Computed values

adsorbed MoOBr₂ on Mo(111)
functional: RPBE//rev-vdW-DF2
remark: the same calculation in rev-vdW-DF2 missed its lab check
adsorption energy (negative if bound): -5.03 eV
formation energy (against Mo(s), HBr(g), H2O(g) and H2(g)): -4.62 eV

amorphous mixed oxide of indium, gallium and zinc in the atomic proportions 2:1:2, O atom (neighbours In at 2.03 Å (which has 4 O), In at 2.12 Å (5 O), In at 2.25 Å (5 O), In at 2.30 Å (6 O); 1.85 Å from the defect) at an O vacancy (charge +2; the missing O was bonded to 2 In and 1 Zn; nearest metals In at 2.3 Å, In at 2.4 Å, Zn at 2.8 Å, In at 2.8 Å and In at 3.1 Å), broadening = 1 eV, energy calibrated to expt. ZnO peak
functional: r²SCAN with a full core hole
remark: not checked against measurements; a learned potential made the glass
peak cross-section of the O K-edge absorption (1st of 3 peaks): 1.33 Mb
peak cross-section of the O K-edge absorption (2nd of 3 peaks): 0.55 Mb
peak cross-section of the O K-edge absorption (3rd of 3 peaks): 0.58 Mb

amorphous In-Ga-Zn oxide (In:Ga:Zn = 1:1:2), In atom (neighbours O at 2.14, 2.14, 2.21 and 2.27 Å; nearest metal In at 3.40 Å; 2.09 Å from the defect) with the most spin in its sphere at an O vacancy holding two H (charge +1; as H2; the missing O was bonded to 2 In and 2 Zn; nearest metals In at 2.1 Å, Zn at 2.3 Å, In at 2.6 Å, Zn at 3.0 Å and Ga at 3.4 Å)
functional: r2SCAN meta-GGA
remark: a learned potential made the glass; it may ionize in a larger cell; this form is never the stable one in HSE06
net s spin on the atom (in its PAW sphere): 0.169 electrons
net p spin on the atom (in its PAW sphere): 0.074 electrons
net d spin on the atom (in its PAW sphere): 0.006 electrons

an isolated pair of neutral C and Ne atoms, lowest electronic state found, head-on collision, by centre-of-mass energy
functional: scalar-relativistic PBE0
remark: not checked against measurements
distance of closest approach (at 1000 eV): 0.2437 Å
distance of closest approach (at 3000 eV): 0.1331 Å

amorphous InGaZnO4 of low density (5.24 g/cm³), O atom (bonded to 2 In, 1 Ga and 1 Zn; 2.02 Å from the defect) at interstitial H (charge -1; as a hydroxyl; nearest metals Ga at 2.4 Å, Zn at 2.5 Å, Ga at 2.6 Å, Zn at 2.6 Å and Zn at 3.0 Å)
functional: LAK on r²SCAN geometries
remark: such values missed their lab check; a learned potential made the glass; metals trap two of the electrons, and in HSE06 such forms are almost never as stable as charge +1; includes a lasting rearrangement of the glass
quadrupole coupling C_Q of ¹⁷O: -3.07 MHz

an isolated pair of neutral H and Hg atoms, lowest electronic state found, relative to the separate atoms
functional: scalar-relativistic PBE0
remark: not checked against measurements
interaction energy (0.7 Å apart): 45.22 eV
interaction energy (0.8 Å apart): 26.84 eV
interaction energy (0.9 Å apart): 16.03 eV
interaction energy (1 Å apart): 9.458 eV
interaction energy (1.1 Å apart): 5.387 eV
interaction energy (1.2 Å apart): 2.860 eV

rhombohedral BTO, substitutional Hf on the Ti site, atoms exchanged with reservoirs of the pure elements
functional: r²SCAN with HSE06 band edges
remark: not checked against measurements
formation energy with Fermi level in mid gap: -1.08 eV
most stable charge with Fermi level in mid gap: 0.00 e

HBr adsorbed on Si-terminated TiSi(210) (axes b < c < a)
functional: r²SCAN+rVV10//rev-vdW-DF2
remark: the same calculation in rev-vdW-DF2 missed its lab check on binding energies
harmonic free energy of adsorption at 10 Pa (200 °C): 0.49 eV
harmonic free energy of adsorption at 10 Pa (300 °C): 0.70 eV
harmonic free energy of adsorption at 10 Pa (400 °C): 0.91 eV

La-for-Ru substitution in a metal-insulator-metal structure (Ru(0001) electrodes, amorphous SiO₂, 1.1 excess O per nm²), d = 1.2 Å from the electrode's outermost plane, interface 1, 1 O + 9 Ru coordination, 10.5×10¹³ cm^-2
functional: r2SCAN meta-GGA
remark: one site in one model; the defect moves or rebonds away from this site; not checked against measurements
formation energy at the electrode's Fermi level (against double hcp La and hcp Ru): -2.69 eV

Mg2Tl in P-62m, r2SCAN structure
functional: PBEsol + Boltzmann transport with a constant relaxation time
remark: the same calculation in r2SCAN missed its lab check on Hall coefficients for a constant mean free path; a component's sign depends on the scattering that is assumed
ordinary weak-field Hall coefficient at 295 K (negative if electron-like) (field along a): 0.867 ×10⁻¹⁰ m³/C
ordinary weak-field Hall coefficient at 295 K (negative if electron-like) (field along c): 0.066 ×10⁻¹⁰ m³/C
ordinary weak-field Hall coefficient at 295 K (negative if electron-like) (averaged over directions): 0.600 ×10⁻¹⁰ m³/C

4H-silicon carbide, missing Si atom adjacent to a C-on-Si antisite defect, 4H polytype, charge -3, spin 1/2, on the hexagonal site of Si and the quasi-cubic site of Si, about Cs symmetry, nucleus: C with 4 Si at 1.87 to 1.91 Å, 2.91 Å from the atom with the most spin, mean of 2 alike
functional: r²SCAN on HSE06 geometries
net spin on the atom (in its Voronoi cell): 0.033 electrons

freestanding (001)-oriented monoclinic ZrO₂ (P21/c) thin film with a thickness of 6 cation layers, under -1.5% biaxial strain, clean surfaces
functional: r²SCAN+rVV10
remark: not checked against measurements
in-plane stress along the cell's 5.05 Å edge (of the equally strained bulk crystal, positive if tensile): -6.18 GPa
in-plane stress perpendicular to the cell's 5.05 Å edge (of the equally strained bulk crystal, positive if tensile): -6.64 GPa
in-plane shear stress magnitude along the cell's 5.05 Å edge (of the equally strained bulk crystal): 0.00 GPa
surface stress along the cell's 5.05 Å edge (positive if tensile): 3.27 N/m
surface stress perpendicular to the cell's 5.05 Å edge (positive if tensile): 5.91 N/m
magnitude of the shear surface stress along the cell's 5.05 Å edge: 5.25 N/m